According to PBE0-D3(BJ)//ωB97X-D3(BJ), the reactant complex of the gas-phase oxidative addition WCp2 + Si2H6 → W(SiH3)2Cp2 (triplet multiplicity) (remark: not checked against measurements; strong spin-orbit coupling is left out) has an enthalpy minus the summed enthalpies of the isolated reactants, all at 298 K of -12.7 kJ mol⁻¹. At the HSE06 on r2SCAN+rVV10 geometries level, a freestanding (100)-oriented monoclinic Hf0.5Zr0.5O2 (P21/c) thin film with a thickness of 6 cation layers (Hf/Zr in alternate layers, double-sided adsorption, 1 HCl per side, cell area 27 Å²) (remark: not checked against measurements; sensitive to the arrangement of H; the k-mesh can miss a band edge) shows an E_vac − E_CBM(bulk) at the surface with the higher vacuum level of 4.16 eV and an electron affinity (EA) based on the bulk conduction band edge, on the side where the vacuum level is lower of 4.10 eV. At the r2SCAN+rVV10//rev-vdW-DF2 level, SiCl2N(CH3)2 adsorbed on Si-terminated tetragonal WSi2(112) (remark: the same calculation in rev-vdW-DF2 missed its lab check) shows a formation energy against CH4(g), NH3(g), SiH4(g), HCl(g) and H2(g) of -2.03 eV. At the HSE06 on r2SCAN geometries level, an O atom (bonded to 1 In, 1 Ga and 1 Zn; 3.26 Å from the defect) at interstitial H (charge -1; as H on metal; nearest metals Zn at 1.8 Å, Zn at 2.0 Å, Ga at 2.0 Å, Ga at 2.8 Å and Zn at 3.1 Å) in a-InGaZnO4 model prepared by cooling at 3 K/ps (remark: such values missed their lab check; a learned potential made the glass; usually not the lowest form at this charge) shows a NQCC C_Q for ¹⁷O of 5.97 MHz. According to HSE06, Al2O3/GaN(0001) interface with a nearby oxygen vacancy (4.8 Å into the amorphous Al2O3 from interface 1, the Ga face, (0001), of GaN against Al2O3, total charge 0, reaction: the O vacancy + H2 → 2 H on its cations) (remark: one path at one site in one model; not checked against measurements) has a forward activation energy of 1.05 eV, a reverse reaction barrier of 2.15 eV and an energy difference between final and initial states, E_f − E_i of -1.10 eV. At the r2SCAN level, interstitial Cu in amorphous Ta39Al14N47 (initial guess: largest voids, structure relaxed, mean across sites) (remark: this method missed its lab check; a learned potential made the glass; single hops understate the barrier to diffusion) shows a lowest single-hop migration barrier of 1.15 eV and a saddle-point energy of the lowest-barrier hop relative to bulk Cu of 2.61 eV. According to rev-vdW-DF2, the reaction Mo(N(CH3)2)4* → Mo(CH3NCH2)(N(CH3)2)3* + H* on Mo(110) precovered with 11.4 H per nm² (A = 1.75 nm²) (remark: this method missed its lab check on clean surfaces' barriers) has a reaction barrier measured from the adsorbed reactant of 0.57 eV, an apparent activation barrier, referenced to the gas-phase reactant of -2.35 eV and a ΔE_a,app (covered − clean), with gas-phase reference states of 1.27 eV. According to PBEsol, the band of the antisymmetric N-H stretch of weakly hydrogen-bonded NH2 bonded to Hf and Si (one mode per cell) at the reacting site before the step N-HfCl3* + NH3 → N-HfCl2(NH2)* + HCl (earlier: HfCl4 binds at N-H and loses Cl as HCl) on β-Si3N4(0001) surface terminated with 6.0 NH2 and 6.0 NH per nm² (simulation cell of 1.5 nm²) has a ⟨d⟩ of the stretching bonds of 1.025 angstrom. According to r2SCAN+rVV10, an O atom (in CH4AlO; bonded to H and Al; accepting an H bond from O) of the adsorbed product of the step O-AlMe2* + H2O → O-AlMe(OH)* + CH4 (earlier: AlMe3 monomer binds at O-H and loses Me as CH4) on surface-hydroxylated (0001) α-Al2O3 (areal density of bridging OH = 15.3 nm⁻²) (areal coverage of 0.73 per square nanometer) (remark: the product may have lower forms) has a d_O-H of 0.96 angstrom, a d_O-Al of 1.78 angstrom, a r(H···A) as hydrogen-bond acceptor from O–H of 1.75 angstrom and a height z (z = 0 at the top heavy atom of the adsorbate-free surface) of 2.2 angstrom. At the RPBE on r2SCAN geometries level, a Na-for-W substitution in tungsten carbide (P-6m2) (Δμ_i ≤ 0 and vacancy E_f ≥ 0 as the only bounds on the rich limits, no limits from other compounds) (remark: not checked against measurements; may not be converged with the cell's size) shows an E_sol(Na), W-rich, μ_Na = E_bulk(Na) of 6.40 eV and an E_sol(Na), C-rich, μ_Na = E_bulk(Na) of 5.99 eV. According to transition-state theory on r2SCAN+rVV10, diethyl sulfide adsorbed on model SiOCH: methylated a-SiO2, 2.8 Si-CH3 nm⁻², 1.4 OH nm⁻² (1.45 nm² slab cell, gas phase at 10 Pa) (remark: not checked against measurements; one patch of a glass that a learned potential made; the slab may have a lower form) has a log10 θ_eq of the intact molecule at 250 °C, neglecting reactions of -6.1. At the PBEsol level, MgNi2Sn (Fm-3m) shows a unit-cell parameter a of 6.092 angstrom. In experiments on it, a = 6.109 Å (Cu2AlMn type (L21)). According to r2SCAN, a pair made of a C-for-O substitution and a N-for-O substitution in β-gallium oxide (C2/m) (charge state +3, at the O site coordinated by 3 Ga at 1.84–1.94 Å) has a QTAIM charge of a single O atom 1.7 Å away from the defect centre of -1.24 e, a QTAIM charge of a single Ga atom 2.1 Å away from the defect centre of 1.74 e, a QTAIM charge of a single Ga atom 2.5 Å away from the defect centre of 1.87 e, a Ga Bader charge (mean of 2 atoms, 2.7 Å from defect centre) of 1.96 e, a QTAIM charge of a single O atom 2.8 Å away from the defect centre of -1.30 e and a QTAIM charge of a single Ga atom 3.0 Å away from the defect centre of 1.90 e. According to PBE0-D3(BJ)//ωB97X-D3(BJ), the gas-phase dissociative ionization e⁻ + CHF2 → CF2 + H⁺ + 2 e⁻ (remark: not checked against measurements) has a 0 K thermochemical threshold energy of 16.54 eV. According to HSE06 (relaxed in HSE06), one N atom replacing one O atom in amorphous In-Ga oxide (In:Ga atomic ratio 1:1) (O site, originally CN = 4 with r(O–Ga) = 1.98, 2.04 Å and r(O–In) = 2.16, 2.54 Å, E_C − E_F = 0, w.r.t. ½N2 and ½O2) (remark: a learned potential made the glass; not checked against measurements, and a related check on crystals missed; one site in one model) has a formation energy in charge state +1 of 5.23 eV, a formation energy in charge state 0 of 4.75 eV and a formation energy in charge state -1 of 3.57 eV. At the r2SCAN+rVV10 level, wz-Al0.67Sc0.33N with a cation-site La concentration of 16.7% (zero stress, single Al24Sc16La8N48 SQS, homogeneous polarization switching via the nonpolar h-BN-like phase) shows a V‡ per cation site of 25.52 Å^3, a c/a ratio at the transition state of 1.248 and a calculated E_g (at the transition state) of 1.50 eV.